Computed values

crystal, space group, functional, result
C15 ScIr2, Fd-3m, PBEsol+D3(BJ), K0 255 GPa
SnLu4SiS2, I-4m2, MS-PBEl, electronic DOS in a window of about ±0.2 eV centered on the Fermi energy 0.189 states/eV per atom